DFT results

| crystal | space group | functional | remark | effective mass of electrons [m_e] |
|---|---|---|---|---|
| Mg2Cd2Hg2TeS5 | C2 | PBEsol | - | 0.11 |
| Mg2PbSiSb4 | I-4 | TASK | - | 0.31 |
| BaAs2O4 | R-3m | rMGGAC | - | 1.53 |
| CsNaSeF6 | P312 | r2SCAN | - | 1.65 |
| Cs4Ca4SbPAs2 | I4mm | LDA | - | 0.30 |
| Mg4HgO5 | I4/m | HSE06 | - | 0.32 |
| AuGaS2 | P4_2/m | MN15-L | - | 1.67 |
| PbGeSi2O8 | Immm | r2SCAN | - | 0.27 |
| ScGeSbS4 | R3m | HSE06 | doubtful | 0.83 |
| CsTiO6Cl | P312 | LDA | - | 0.77 |
| Sr4NBiO | I4mm | r2SCAN | - | 0.14 |
| BeCd2STe2 | Cm | r2SCAN | - | 0.15 |